ZrO2:Gd (Pca2₁, 6.25% cation-site substitution, 1.56% of O sites vacant for charge balance), zero stress, single Zr30Gd2O63 SQS, homogeneous polarization switching via Pbcm, O ions crossing the cation planes; HSE06 on r2SCAN+rVV10 geometries (remark: not checked against measurements); polarization reversal barrier 177.1 meV per formula unit
polar orthorhombic HfO2 whose cation sites are 3.12% Y and 3.12% Gd, with 1.56% of the O sites vacant to compensate, zero stress, single Hf30YGdO63 SQS, homogeneous polarization switching via Pbcm, O ions crossing the cation planes; r2SCAN+rVV10 (remark: not checked against measurements); polarization reversal barrier 161.6 meV per formula unit; energy difference between the reversed and initial states at fixed dopant positions 3.2 meV per formula unit; Ps along c (ΔP/2) 67.0 μC/cm2
polar orthorhombic (Pca21) Hf0.5Zr0.5O2 with Ce on 18.8% of the cation sites, stress-free, one quasi-random Hf13Zr13Ce6O64 cell, uniform polarization reversal with oxygen crossing the cation planes, through Pbcm; r²SCAN (remark: not checked against measurements); polarization reversal barrier 145.5 meV per formula unit; energy difference between the reversed and initial states at fixed dopant positions 2.1 meV per formula unit; Ps along c (ΔP/2) 74.4 μC/cm2
ZrO2:Sr (Pca2₁, 3.12% cation-site substitution, 1.56% of O sites vacant for charge balance), ε = 0% (biaxial), (111) film, Zr31SrO63 SQS supercell, uniform P reversal along the tetragonal-mediated path; LDA (remark: not checked against measurements); polarization reversal barrier 35.0 meV per formula unit; energy difference between the reversed and initial states at fixed dopant positions 24.0 meV per formula unit; Ps along c (ΔP/2) 50.6 μC/cm2
Hf0.5Zr0.5O2:Bi (Pca2₁, 18.8% cation-site substitution, 4.69% of O sites vacant for charge balance), zero stress, single Hf13Zr13Bi6O61 SQS, homogeneous polarization switching via Pbcm, O ions crossing the cation planes; LDA (remark: not checked against measurements); polarization reversal barrier 124.5 meV per formula unit; energy difference between the reversed and initial states at fixed dopant positions 15.9 meV per formula unit; Ps along c (ΔP/2) 61.2 μC/cm2
wurtzite GaN with Li on 12.5% of the cation sites and Nb on 12.5% of the cation sites, stress-free, one quasi-random Ga36Li6Nb6N48 cell, lowest unconstrained path found for polarization reversal in 48 formula units; r²SCAN (remark: not checked against measurements; the saddle is unconfirmed); polarization reversal barrier 63.5 meV per formula unit
polar orthorhombic (Pca21) HfO2 with Al on 3.12% of the cation sites and Nb on 3.12% of the cation sites, stress-free, one quasi-random Hf30AlNbO64 cell, uniform polarization reversal through the tetragonal structure; HSE06 on r2SCAN+rVV10 geometries (remark: not checked against measurements; the tetragonal structure is distorted); polarization reversal barrier 55.8 meV per formula unit
HfO2:Lu (Pca2₁, 6.25% cation-site substitution, 1.56% of O sites vacant for charge balance), stress-free, single Hf30Lu2O63 special quasirandom structure, collective polarization reversal through the nonpolar tetragonal intermediate; r²SCAN (remark: not checked against measurements; the tetragonal structure is distorted); polarization reversal barrier 65.9 meV per formula unit; energy difference between the reversed and initial states at fixed dopant positions 11.4 meV per formula unit; Ps along c (ΔP/2) 48.1 μC/cm2